Calculated properties

| crystal | space group | case | theory | remark | surface energy per unit area [J/m²] |
|---|---|---|---|---|---|
| CaCu<sub>2</sub>O<sub>4</sub> | I4<sub>1</sub>/a | (101) surface plane | r²SCAN+U | may be polar | 1.60 |
| CuGaSi<sub>2</sub>As<sub>4</sub> | I-42m | (102) surface plane | r²SCAN | - | 0.74 |
| Ba<sub>2</sub>Sr<sub>3</sub>O(O<sub>2</sub>)<sub>4</sub> | I4/mmm | (110) surface plane | r²SCAN | - | 0.50 |
| Cs<sub>3</sub>SbO | P-4m2 | (112) surface plane | r²SCAN+rVV10 | - | 0.27 |